Calculated properties

cubic Cu (space group Fm-3m), randomly distributed substitutional Hf on Cu sites, 2.9 defects per 100 lattice sites | PBEsol | density: 9.58 g/cm³ | volume change from the perfect crystal with as many sites (uncertain by 0.5 points or more): 2.9 %
cubic Nb (space group Im-3m), nitrogen atoms inserted at random interstitial positions, 6.0 defects per 100 lattice sites | PBEsol | density: 8.56 g/cm³ | volume change from the perfect crystal with as many sites (uncertain by 0.5 points or more): 2.5 %
cubic ZrN (space group Fm-3m), randomly distributed substitutional B on N sites, defect-to-lattice-site ratio 2.9:100, corresponding to 6% of the nitrogen positions | PBEsol | density: 7.30 g/cm³ | volume change from the perfect crystal with as many sites (uncertain by 0.5 points or more): 1.1 %
Sr-doped polar orthorhombic (Pca2_1) Hf0.5Zr0.5O2 with Sr on 3.12% of cation sites, compensating vacancies on 1.56% and uncompensated vacancies on 3.12% of the O sites, σ = 0, single SQS configuration, Zr16Hf15SrO61 | r²SCAN+rVV10 | density: 8.025 g/cm³ | effective polar phonon frequency: 299 cm-1
hexagonal VSi2 (space group P6_222), randomly located silicon vacancy defects (V_Si), 12.2 per 100 lattice sites, i.e. 18% of the Si sublattice, ferromagnetic initialization | PBEsol (remark: the lattice partly rebuilt itself on relaxing; a cell changed shape, which a film might not allow) | density: 4.52 g/cm³ | volume change from the perfect crystal with as many sites (uncertain by 0.5 points or more): -4.8 %
wurtzite ZnO with Ca on 25% of the cation sites, (0001) film at +2% biaxial strain, one quasi-random Zn36Ca12O48 cell | r²SCAN+rVV10 | density: 4.823 g/cm³ | effective polar phonon frequency (perpendicular to c): 380 cm-1 | effective polar phonon frequency (along c): 314 cm-1
cubic Al3Sc (space group Pm-3m), randomly distributed substitutional Ge on Al sites, defect-to-lattice-site ratio 2.9:100, corresponding to 4% of the aluminum positions | PBEsol | density: 3.23 g/cm³ | volume change from the perfect crystal with as many sites (uncertain by 0.5 points or more): -0.5 %
solid Er(C5H4SiMe3)3 (C5H4SiMe3 has SMILES C[Si](C)(C)c1cc[cH-]c1), molecular crystal, space group Pbca, 8 formula units per primitive cell, an ordered model of a disordered crystal | rev-vdW-DF2 | density: 1.504 g/cm³ | shortest lattice constant: 8.116 Å | middle lattice constant: 22.024 Å | longest lattice constant: 28.611 Å
tetragonal P42/nmc ZrO2 co-doped with La on 6.25% of cation sites and Cl on 3.12% of anion sites, σ = 0, single SQS configuration, Zr30La2O62Cl2 | r²SCAN+rVV10 (remark: the tetragonal cell is distorted, and is tetragonal only on average) | density: 5.986 g/cm³ | effective polar phonon frequency: 252 cm-1
amorphous Ni72Al18O10, melt-quenched, begun with parallel moments | PBEsol (remark: its elements have begun to separate, so it may depend on the cell's size; a learned potential made the glass) | density: 7.40 g/cm³
orthorhombic TiSi2 (space group Fddd), randomly distributed substitutional Cl on Si sites, defect-to-lattice-site ratio 2.9:100, corresponding to 4% of the silicon positions | PBEsol | density: 4.18 g/cm³ | volume change from the perfect crystal with as many sites (uncertain by 0.5 points or more): 0.6 %
solid Os(C10H22N2)O2 (C10H22N2 has SMILES CC(C)(C)[N-]CC[N-]C(C)(C)C), molecular crystal, space group Pbcn, 4 formula units per primitive cell | rev-vdW-DF2 | density: 2.082 g/cm³ | shortest lattice constant: 6.107 Å | middle lattice constant: 12.469 Å | longest lattice constant: 16.446 Å | lowest optical phonon wavenumber at Γ: 15 cm-1
O-deficient, Ga-doped monoclinic Hf0.25Zr0.75O2 (P21/c), 6.25% of cation sites holding Ga and 1.56% of O sites empty for charge neutrality, σ = 0, single SQS configuration, Zr23Hf7Ga2O63 | r²SCAN+rVV10 | density: 6.716 g/cm³ | effective polar phonon frequency: 345 cm-1
solid In2(C4H11OSi)2(CH2SiMe3)4 (C4H11OSi has SMILES C[Si](C)(C)C[O-], CH2SiMe3 has SMILES C[Si](C)(C)[CH2-]), molecular solid, P-1, 2 f.u. per primitive cell, assumed isostructural with the gallium analogue | rev-vdW-DF2 | density: 1.307 g/cm³ | lowest optical phonon wavenumber at Γ: 25 cm-1
Al (space group Fm-3m), randomly placed Mo atoms on Al sites, 12.0 per 100 lattice sites | PBEsol | density: 3.73 g/cm³ | volume change from the perfect crystal with as many sites (uncertain by 0.5 points or more): -3.2 %
Mo2Cl10 in the solid state, molecular solid, P21/c, 4 f.u. per primitive cell | rev-vdW-DF2 (remark: the crystal's electronic state is unsure) | density: 3.030 g/cm³ | lattice constant along the unique axis: 11.401 Å